Relaxed structures from a DFT study of P substituting for Al at the Σ5 (210)[001] symmetric tilt grain boundary in CsCl-type NiAl

They can include metastable forms and reference structures, such as a clean host or a free molecule. Learned potentials proposed many of the starting structures, and made any amorphous part.

A bicrystal and its third vector (Al87Ni88P), relaxed in r2SCAN:
176
Lattice="5.7275 6.4036 -0.0007 -5.7275 6.4036 -0.0007 0 -0.003 28.8114" pbc="T T T"
Al -2.149 4.387 0.745
Al 0.713 4.387 0.745
Al 3.577 4.388 0.744
Al 0.714 10.791 0.743
Ni -3.58 6.166 1.606
Ni -0.718 6.166 1.608
Ni 2.144 6.166 1.605
Ni 5.01 6.166 1.607
Al 0.714 1.712 1.884
Al -2.15 8.114 1.884
Al 0.714 8.114 1.884
Al 3.578 8.115 1.884
Ni -0.718 3.606 2.64
Ni 2.147 3.603 2.635
Ni -0.718 10.007 2.632
Ni 2.144 10.007 2.635
Al -2.151 5.529 3.389
Al 0.715 5.529 3.389
Al 3.578 5.53 3.386
Al 0.714 11.934 3.386
Ni -0.718 1.11 3.919
Ni -3.583 7.511 3.916
Ni -0.718 7.51 3.917
Ni 2.147 7.511 3.917
Al -2.153 2.984 4.578
Al 0.717 2.984 4.578
Al -2.147 9.387 4.575
Al 0.711 9.387 4.576
Ni -3.591 4.881 5.266
Ni -0.718 4.878 5.266
Ni 2.155 4.881 5.265
Ni -0.718 11.286 5.262
Al -5.015 6.828 5.868
Al -2.152 6.823 5.866
Al 0.716 6.823 5.866
Al 3.579 6.828 5.868
Ni -0.718 2.331 6.483
Ni -3.574 8.732 6.48
Ni -0.718 8.722 6.482
Ni 2.138 8.732 6.481
Al -2.161 4.262 7.17
Al 0.726 4.262 7.169
Al 3.586 4.261 7.179
Al 0.705 10.665 7.178
Ni -3.588 6.206 7.806
Ni -0.718 6.19 7.791
Ni 2.152 6.206 7.805
Ni 5.01 6.211 7.808
Al 0.716 1.73 8.422
Al -2.145 8.123 8.434
Al 0.71 8.123 8.434
Al 3.576 8.133 8.422
Ni -0.718 3.673 9.07
Ni 2.165 3.659 9.101
Ni -0.718 10.051 9.119
Ni 2.127 10.062 9.101
Al -2.157 5.57 9.723
Al 0.721 5.57 9.722
Al 3.588 5.563 9.74
Al 0.704 11.967 9.739
Ni -0.718 1.093 10.353
Ni -3.594 7.49 10.357
Ni -0.718 7.469 10.373
Ni 2.159 7.49 10.357
Al 0.707 3.023 10.95
Al -2.142 3.023 10.95
Al -2.125 9.389 11.016
Al 0.689 9.389 11.016
Ni -3.585 4.898 11.665
Ni -0.718 4.933 11.666
Ni 2.15 4.898 11.664
Ni -0.718 11.277 11.704
Al -5.025 6.838 12.293
Al 3.59 6.838 12.294
Al -2.174 6.852 12.274
Al 0.739 6.852 12.274
Ni -0.718 2.374 12.785
Ni 2.106 2.367 12.788
Ni 2.186 8.771 12.788
Ni -0.718 8.717 13.04
Al -2.132 4.205 13.652
Al 0.697 4.205 13.652
Al 3.537 4.189 13.654
Al 0.756 10.592 13.654
Ni -3.573 6.106 14.059
Ni -0.718 6.148 14.052
Ni 2.137 6.106 14.058
Ni 5.01 6.05 14.077
Al -0.717 2.008 15.136
Al -3.589 8.419 15.117
Al 2.155 8.419 15.118
P -0.718 8.264 15.268
Ni -5 6.652 16.006
Ni -2.119 6.668 16.016
Ni 0.684 6.668 16.016
Ni 3.565 6.653 16.007
Al -3.581 4.692 16.275
Al -0.718 4.675 16.286
Al 2.146 4.692 16.274
Al -0.718 11.136 16.289
Ni -2.082 9.169 16.934
Ni 0.647 9.169 16.934
Ni -2.164 2.789 17.024
Ni 0.729 2.789 17.024
Al -0.718 0.874 17.783
Al -0.718 7.232 17.846
Al -3.578 7.269 17.788
Al 2.143 7.269 17.789
Ni -2.165 5.277 18.307
Ni 0.73 5.277 18.306
Ni 3.586 5.286 18.31
Ni 0.706 11.689 18.31
Al 2.168 3.402 18.947
Al 2.124 9.806 18.947
Al -0.718 3.412 18.962
Al -0.718 9.802 18.958
Ni 0.719 1.527 19.657
Ni -2.152 7.909 19.674
Ni 0.717 7.909 19.674
Ni 3.573 7.93 19.657
Al -3.587 5.966 20.262
Al -0.718 5.955 20.274
Al 2.152 5.966 20.261
Al 5.01 5.974 20.258
Ni -2.157 4.057 20.868
Ni 0.722 4.057 20.868
Ni 3.582 4.06 20.867
Ni 0.71 10.464 20.867
Al -0.718 2.126 21.564
Al -3.581 8.529 21.568
Al -0.718 8.527 21.571
Al 2.145 8.529 21.569
Ni -5.015 6.584 22.198
Ni -2.152 6.578 22.203
Ni 0.716 6.578 22.203
Ni 3.58 6.584 22.198
Al -3.585 4.661 22.822
Al -0.718 4.659 22.82
Al 2.149 4.661 22.821
Al -0.718 11.067 22.821
Ni -2.15 2.725 23.482
Ni 0.714 2.725 23.481
Ni -2.149 9.13 23.486
Ni 0.713 9.13 23.486
Al -0.718 0.822 24.128
Al -3.584 7.226 24.127
Al -0.718 7.226 24.128
Al 2.148 7.226 24.128
Ni -2.151 5.313 24.758
Ni 0.715 5.313 24.757
Ni 3.579 5.313 24.763
Ni 0.713 11.717 24.763
Al -0.718 3.382 25.358
Al 2.145 3.382 25.359
Al -0.718 9.786 25.36
Al 2.147 9.785 25.359
Ni 0.712 1.493 26.072
Ni -2.151 7.897 26.071
Ni 0.715 7.897 26.071
Ni 3.579 7.896 26.072
Al -3.582 5.954 26.694
Al -0.718 5.954 26.691
Al 2.146 5.954 26.693
Al 5.01 5.952 26.696
Ni -2.149 4.03 27.195
Ni 0.713 4.03 27.195
Ni 3.576 4.028 27.196
Ni 0.715 10.431 27.196
Al -0.718 2.212 28.064
Al -3.582 8.616 28.063
Al -0.718 8.616 28.064
Al 2.146 8.616 28.064
Ni -5.013 6.706 28.466
Ni -2.148 6.705 28.465
Ni 0.712 6.706 28.465
Ni 3.577 6.706 28.467

A bicrystal and its third vector (Al43Ni44P), relaxed in r2SCAN:
88
Lattice="5.7275 0 0.0001 2.8638 6.4036 0.0003 0.0003 0.0014 28.7777" pbc="T T T"
Al 3.581 4.393 0.747
Al 6.442 4.393 0.747
Ni 5.011 6.173 1.61
Ni 7.875 6.172 1.606
Al 3.58 1.717 1.887
Al 6.443 1.717 1.887
Ni 2.147 3.61 2.635
Ni 5.011 3.61 2.641
Al 3.579 5.535 3.389
Al 6.443 5.535 3.389
Ni 2.147 1.114 3.92
Ni 5.011 1.112 3.918
Al 3.579 2.988 4.578
Al 6.443 2.988 4.578
Ni 5.011 4.881 5.268
Ni 7.875 4.887 5.266
Al 0.715 0.425 5.868
Al 3.58 0.425 5.868
Ni 2.147 2.329 6.482
Ni 5.011 2.331 6.484
Al 3.577 4.263 7.177
Al 6.445 4.263 7.177
Ni 5.011 6.196 7.793
Ni 7.875 6.211 7.809
Al 3.575 1.728 8.427
Al 6.448 1.728 8.427
Ni 2.147 3.656 9.105
Ni 5.011 3.664 9.105
Al 3.572 5.568 9.73
Al 6.45 5.568 9.73
Ni 5.011 1.111 10.341
Ni 2.148 1.07 10.364
Al 3.551 3.002 10.998
Al 6.472 3.002 10.998
Ni 5.011 4.92 11.658
Ni 7.875 4.884 11.69
Al 0.693 0.446 12.265
Al 3.602 0.446 12.265
Ni 5.011 2.373 12.771
Ni 2.148 2.327 13.007
Al 3.611 4.216 13.64
Al 6.411 4.216 13.64
Ni 5.011 6.165 14.03
Ni 7.875 6.078 14.067
Al 5.011 2.005 15.076
P 2.148 1.894 15.232
Ni 0.77 0.293 15.998
Ni 3.526 0.293 15.998
Al 5.011 4.682 16.251
Al 2.148 4.763 16.259
Ni 3.518 2.779 16.902
Ni 6.505 2.779 16.902
Al 2.148 0.85 17.833
Al 5.011 0.878 17.756
Ni 3.579 5.287 18.275
Ni 6.443 5.287 18.275
Al 2.148 3.411 18.924
Al 5.011 3.407 18.894
Ni 0.703 1.531 19.648
Ni 3.592 1.531 19.648
Al 5.011 5.97 20.242
Al 7.875 5.972 20.228
Ni 3.582 4.062 20.83
Ni 6.441 4.062 20.83
Al 2.148 2.133 21.54
Al 5.011 2.134 21.545
Ni 0.714 0.183 22.174
Ni 3.581 0.183 22.174
Al 2.148 4.668 22.787
Al 5.011 4.668 22.79
Ni 3.578 2.735 23.457
Ni 6.445 2.735 23.457
Al 2.148 0.832 24.098
Al 5.011 0.833 24.099
Ni 3.579 5.324 24.727
Ni 6.444 5.324 24.727
Al 2.148 3.394 25.33
Al 5.011 3.394 25.329
Ni 0.715 1.506 26.041
Ni 3.58 1.506 26.04
Al 5.011 5.967 26.661
Al 7.875 5.966 26.662
Ni 3.58 4.043 27.164
Ni 6.442 4.043 27.164
Al 2.148 2.227 28.032
Al 5.011 2.225 28.033
Ni 0.717 0.316 28.434
Ni 3.578 0.316 28.434
